DFT results

HISS run on H interstitial near the amorphous La₂O₃/amorphous SiO₂ interface, 1.8 Å into the amorphous La2O3 from interface 2, bonded to 1 O at charge +1, bonded to 3 La at charge -1, Fermi level at the VBM of amorphous La2O3, against H2 molecules (remark: one site in one model; includes a wider rearrangement of the stack; not converged with the cell's size; not checked against measurements) finished: ΔHf (q = +1) = -3.51 eV